DFT results

r²SCANh gives Ag2InGaTe4 [I-4] (at p = 2 GPa) a V/N of 30.9 Å³/atom. r²SCAN+D3(BJ)-ATM predicts that Ba2MgO2Cl2 [C2/m] (remark: without LO-TO splitting) has a highest optical phonon frequency at Γ of 672 cm^-1. PBEsol predicts that ordered Cs0.5Li0.5I [Immm] has a compression modulus of 13 GPa. PET-OMat-S+D3(BJ) (machine-learned potential) predicts that ScSiTe3 [P-31m] has a lowest zone-center optical phonon frequency (negative if imaginary) of 55.56 cm^-1.